Simulation summary

When Fe on Ga's site next to Sc on Ga's site in wurtzite GaN [P63mc] (charge +1, spin 2, about C1 symmetry, nucleus: Ga with 4 N at 1.92 to 1.97 Å, 3.24 Å from the atom with the most spin) is calculated with DD-PBE0 on HSE06 geometries, the ⁶⁹Ga quadrupolar coupling constant C$_Q$ is 14.8 MHz and the net unpaired spin inside the atomic Voronoi polyhedron is 0.015 electrons.